With optB88-vdW//rev-vdW-DF2, we obtain for Ti(CH3)Cl3* on Si-terminated C54-TiSi2(111) precovered by I* at 5.9 nm⁻² (1.36 nm² cell) (remark: the layer has a lower arrangement that the search missed; a rough estimate, and no saddle; the path's top lies elsewhere) an energy to press the molecule through the layer, relative to the gas of 0.57 eV.